OH⁻ attack on an InCl₂(H₂O)-AsH₂ cluster representing InAs with In–As bond rupture in aqueous medium, hydrolysis reaction, 3 additional explicit waters, etchant concentration 1 mol/L / LC-ωPBE-D3(BJ)/SMD//B3LYP-D4 (remark: this method missed its lab check; the change with temperature is unreliable; the metal has fewer neighbors than in many solids, so may react far more easily than its film; the metal may hold too few waters; ωB97M-V's barriers on metals are below measured ones) / log10 of the Eyring rate per bond in s⁻¹ (80 °C, 1 mol/L of etchant): -2.5
aqueous scission of the silicon–oxygen bond in Si(OH)F₂-OSiH₃ (a molecular model for SiO₂) by HF in the presence of H₃O⁺, 3 additional explicit water molecules, 1 M preassociated etchant, associative pathway / DLPNO-CCSD(T)/CBS//B3LYP-D4 plus ωB97M-V/SMD solvation (remark: this method missed its lab check; the change with temperature is unreliable) / log10 of the Eyring rate per bond in s⁻¹ (80 °C, 1 mol/L of preassociated etchant): 3.4
aqueous-phase Si–H bond breaking induced by HF₂⁻ in the SiH(GeH₃)₂–H cluster representing SiGe, associative attack at 1 molar etchant, with 3 more water molecules included explicitly / r2SCAN-D4/SMD//B3LYP-D4 (remark: this method missed its lab check; the change with temperature is unreliable) / log10 of the Eyring rate per bond in s⁻¹ (80 °C, 1 mol/L of etchant): 1.2
Mo–O bond cleavage in MoO₂(OH)-OMoO₂OH (a cluster model of MoO₃) by H₂O₂ in aqueous solution with the reagent's O–O bond left intact, plus 3 explicit H2O, etchant conc. 1 M, route beginning with attachment of the incoming group to the metal / LC-ωPBE-D3(BJ)/SMD//B3LYP-D4 (remark: this method missed its lab check; the change with temperature is unreliable; the metal has fewer neighbors than in many solids, so may react far more easily than its film; the metal may hold too few waters; ωB97M-V's barriers on metals are below measured ones; forms with a further bridge, which can be much lower, were left out) / log10 of the Eyring rate per bond in s⁻¹ (80 °C, 1 mol/L of etchant): 3.2
aqueous Si–N bond cleavage in Si(NH₂)(OH)₂-N(SiH₃)₂ (Si3N4 cluster model) by H2O with the assistance of H₃PO₄, associative attack at 1 molar etchant, with 3 more water molecules included explicitly / PBE0-D3(BJ)/SMD//B3LYP-D4 (remark: this method missed its lab check; the change with temperature is unreliable; ωB97M-V's Si-N barriers are far below those from measured etch rates) / log10 of the Eyring rate per bond in s⁻¹ (80 °C, 1 mol/L of etchant): 7.8 / log10 of the Eyring rate per bond in s⁻¹ (160 °C, 1 mol/L of etchant): 7.3
the aqueous cleavage of the Si-Si bond of Si(SiH3)2F-SiH3 (a cluster model of silicon) by HF2⁻, 3 further explicit waters, etchant at 1 mol/L, associative path / PBE0-D3(BJ)/SMD//B3LYP-D4 (remark: this method missed its lab check; the change with temperature is unreliable; B3LYP-D4 and ωB97M-V disagree, so the saddle may be misplaced) / log10 of the Eyring rate per bond in s⁻¹ (80 °C, 1 mol/L of etchant): -1.6
aqueous silicon oxynitride etch step in which water breaks the Si-O bond of the model cluster Si(NHSiH₃)₂(OH)-OSiH₃ with the help of H₃PO₄, associative attack at 1 molar etchant, with 3 more water molecules included explicitly / r2SCAN-D4/SMD//B3LYP-D4 (remark: this method missed its lab check; the change with temperature is unreliable) / log10 of the Eyring rate per bond in s⁻¹ (80 °C, 1 mol/L of etchant): 1.8 / log10 of the Eyring rate per bond in s⁻¹ (160 °C, 1 mol/L of etchant): 1.8
aqueous cleavage of the Al-O bond of [Al(OH)3-OSi(OH)3]⁻ (a cluster model of a silicate of Al) by F⁻, plus 3 explicit H2O, etchant conc. 1 M, route beginning with attachment of the incoming group to the metal / r2SCAN-D4/SMD//B3LYP-D4 (remark: this method missed its lab check; the change with temperature is unreliable; continuum solvation is poor at so high a charge; the metal has fewer neighbors than in many solids, so may react far more easily than its film; the metal may hold too few waters; ωB97M-V's barriers on metals are below measured ones; forms with a further bridge, which can be much lower, were left out) / log10 of the Eyring rate per bond in s⁻¹ (80 °C, 1 mol/L of etchant): 4.8
neutral hydrolysis of the Si–O bond in the Zr silicate model cluster Si(OH)₃-OZr(OH)₃ in water, associative route in pure H₂O, 3 explicit waters in addition to the reactants / LC-ωPBE-D3(BJ)/SMD//B3LYP-D4 (remark: this method missed its lab check; the change with temperature is unreliable; the metal has fewer neighbors than in many solids, so may react far more easily than its film; the metal may hold too few waters; forms with a further bridge, which can be much lower, were left out) / log10 of the Eyring rate per bond in s⁻¹ (80 °C, in pure water): 1.5 / log10 of the Eyring rate per bond in s⁻¹ (160 °C, in pure water): 3.3
wet-chemical scission of the zirconium silicate model compound Si(OH)₃–OZr(OH)₃ at its Si–O linkage by F⁻ in aqueous medium, associative attack at 1 molar etchant, with 3 more water molecules included explicitly / PBE0-D3(BJ)/SMD//B3LYP-D4 (remark: this method missed its lab check; the change with temperature is unreliable; the metal has fewer neighbors than in many solids, so may react far more easily than its film; the metal may hold too few waters; forms with a further bridge, which can be much lower, were left out) / log10 of the Eyring rate per bond in s⁻¹ (80 °C, 1 mol/L of etchant): 1.3
Hf–O bond cleavage in Hf(OH)₃-OHf(OH)₃ (a cluster model of HfO₂) by H₂O₂ in aqueous solution with the reagent's O–O bond left intact, plus 3 explicit H2O, etchant conc. 1 M, route beginning with attachment of the incoming group to the metal / r2SCAN-D4/SMD//B3LYP-D4 (remark: this method missed its lab check; the change with temperature is unreliable; the metal has fewer neighbors than in many solids, so may react far more easily than its film; the metal may hold too few waters; ωB97M-V's barriers on metals are below measured ones; forms with a further bridge, which can be much lower, were left out) / log10 of the Eyring rate per bond in s⁻¹ (80 °C, 1 mol/L of etchant): 5.6
the aqueous cleavage of the Si-C bond of Si(OH)3-C≡CH (a cluster model of a low-k film, as made or after a plasma) by acid hydrolysis with H3O⁺, 3 further explicit waters, etchant at 1 mol/L, associative path / r2SCAN-D4/SMD//B3LYP-D4 (remark: this method missed its lab check; the change with temperature is unreliable; probably too high, as the hydronium must stay beside the bond) / log10 of the Eyring rate per bond in s⁻¹ (80 °C, 1 mol/L of etchant): -7.8 / log10 of the Eyring rate per bond in s⁻¹ (160 °C, 1 mol/L of etchant): -5.9
aqueous-phase hydrolysis of the Si-Ge linkage by water in the SiH₂(OH)-Ge(SiH₃)₃ cluster representing SiGe, associative route in pure H₂O, 3 explicit waters in addition to the reactants / LC-ωPBE-D3(BJ)/SMD//B3LYP-D4 (remark: this method missed its lab check; the change with temperature is unreliable; ωB97M-V's barriers for Ge and SiGe are far above those from measured etch rates) / log10 of the Eyring rate per bond in s⁻¹ (80 °C, in pure water): 0.7 / log10 of the Eyring rate per bond in s⁻¹ (160 °C, in pure water): 1.6
breaking of the Ge-O bond in a cluster model of GeO₂, GeCl₃-OGeH₃, on reaction with HCl in the aqueous phase, 3 additional explicit water molecules, 1 M preassociated etchant, associative pathway / ωB97M-V/C-PCM//B3LYP-D4 (remark: this method missed its lab check; the change with temperature is unreliable) / log10 of the Eyring rate per bond in s⁻¹ (80 °C, 1 mol/L of preassociated etchant): 4.4
the aqueous cleavage of the Ti-O bond of Ti(OH)3-OTi(OH)3 (a cluster model of TiO2) by F⁻, 3 further explicit waters, etchant at 1 mol/L, a path on which the metal first binds the new group / ωB97M-V/C-PCM//B3LYP-D4 (remark: this method missed its lab check; the change with temperature is unreliable; the metal has fewer neighbors than in many solids, so may react far more easily than its film; the metal may hold too few waters; ωB97M-V's barriers on metals are below measured ones; forms with a further bridge, which can be much lower, were left out) / log10 of the Eyring rate per bond in s⁻¹ (80 °C, 1 mol/L of etchant): 5.9
HCl attack on GeH₂(GeH₃)–OH (molecular model of germanium) in water with cleavage of the Ge–O bond, 3 additional explicit water molecules, 1 M preassociated etchant, associative pathway / ωB97M-V/C-PCM//B3LYP-D4 (remark: this method missed its lab check; the change with temperature is unreliable) / log10 of the Eyring rate per bond in s⁻¹ (80 °C, 1 mol/L of preassociated etchant): 7.8
wet-etch step in which aqueous Cl⁻ breaks the Ge-O bond of Ge(OH)₃-OSiH₃ (cluster model for SiGe oxide), associative attack at 1 molar etchant, with 3 more water molecules included explicitly / r2SCAN-D4/SMD//B3LYP-D4 (remark: this method missed its lab check; the change with temperature is unreliable) / log10 of the Eyring rate per bond in s⁻¹ (80 °C, 1 mol/L of etchant): 1.3
HF₂⁻ attack on a Sc(OH)₂(H₂O)-NHSc(OH)₂(H₂O) cluster representing ScN with Sc–N bond rupture in aqueous medium, plus 3 explicit H2O, etchant conc. 1 M, route beginning with attachment of the incoming group to the metal / ωB97M-V/C-PCM//B3LYP-D4 (remark: this method missed its lab check; the change with temperature is unreliable; the metal has fewer neighbors than in many solids, so may react far more easily than its film; the metal may hold too few waters; ωB97M-V's barriers on metals are below measured ones; forms with a further bridge, which can be much lower, were left out) / log10 of the Eyring rate per bond in s⁻¹ (80 °C, 1 mol/L of etchant): 4.5
aqueous cleavage of the Si-O bond of SiH(SiH3)2-OH (a cluster model of silicon) by F⁻, associative attack at 1 molar etchant, with 3 more water molecules included explicitly / DLPNO-CCSD(T)/CBS//B3LYP-D4 plus ωB97M-V/SMD solvation (remark: this method missed its lab check; the change with temperature is unreliable) / log10 of the Eyring rate per bond in s⁻¹ (80 °C, 1 mol/L of etchant): -2.5
the aqueous cleavage of the Ga-N bond of Ga(OH)2(H2O)-NHGa(OH)2(H2O) (a cluster model of GaN) by HF2⁻, 3 further explicit waters, etchant at 1 mol/L, a path on which the metal first binds the new group / PBE0-D3(BJ)/SMD//B3LYP-D4 (remark: this method missed its lab check; the change with temperature is unreliable; the metal has fewer neighbors than in many solids, so may react far more easily than its film; the metal may hold too few waters; ωB97M-V's barriers on metals are below measured ones; forms with a further bridge, which can be much lower, were left out) / log10 of the Eyring rate per bond in s⁻¹ (80 °C, 1 mol/L of etchant): 4.5
aqueous cleavage of the Si-Cl bond of Si(OSiH3)(OH)2-Cl (a cluster model of SiO2 with leftover Cl) by acid hydrolysis with H3O⁺, associative attack at 1 molar etchant, with 3 more water molecules included explicitly / ωB97M-V/C-PCM//B3LYP-D4 (remark: this method missed its lab check; the change with temperature is unreliable; probably too high, as the hydronium must stay beside the bond) / log10 of the Eyring rate per bond in s⁻¹ (80 °C, 1 mol/L of etchant): 0.6 / log10 of the Eyring rate per bond in s⁻¹ (160 °C, 1 mol/L of etchant): 1.0
the aqueous cleavage of the Si-Si bond of Si(SiH3)2(OH)-SiH3 (a cluster model of silicon) by HF2⁻, 2 further explicit waters, etchant at 1 mol/L, associative path / PBE0-D3(BJ)/SMD//B3LYP-D4 (remark: this method missed its lab check; the change with temperature is unreliable) / log10 of the Eyring rate per bond in s⁻¹ (80 °C, 1 mol/L of etchant): -0.4
aqueous oxidation of the Si-H bond of Si(BH3⁻)(SiH3)(OH)-H (a cluster model of silicon with boron) by peracetic acid, one-step oxidation pathway at c_etchant = 1 M, model with 3 additional explicit H₂O / PBE0-D3(BJ)/SMD//B3LYP-D4 (remark: this method missed its lab check; the change with temperature is unreliable; B3LYP-D4 and ωB97M-V disagree, so the saddle may be misplaced) / log10 of the Eyring rate per bond in s⁻¹ (80 °C, 1 mol/L of etchant): -0.6
aqueous cleavage of the Si-O bond of Si(C2H5)(OH)2-OSiH3 (a cluster model of a low-k film or a silane's monolayer) by HF, associative attack at 1 molar etchant, with 3 more water molecules included explicitly / ωB97M-V/C-PCM//B3LYP-D4 (remark: this method missed its lab check; the change with temperature is unreliable) / log10 of the Eyring rate per bond in s⁻¹ (80 °C, 1 mol/L of etchant): 0.0